Simulation summary

When diffusion of the pair of substitutional As and a vacancy on Si sites along the (110) twin boundary in MnP-type NiSi is calculated with PBEsol (remark: not checked against measurements), the defect segregation energy, E$_{seg}$, from the NiSi bulk to the boundary (negative for attraction) is -0.79 eV.